Computed values

Ru substituting for Si at the (113) twin boundary in C54 TiSi2 (coverage of 1.4 solute atoms per nm², with c the longest axis and a the shortest) was studied in r2SCAN (remark: the solute changed the boundary's structure), where its shortest Ru-Si distance equals 2.35 Å, its shortest Ru-Ti distance equals 2.58 Å, its Bader charge of the Ru solute equals -1.53 e and its expansion normal to the boundary, relative to the clean one equals -0.02 Å.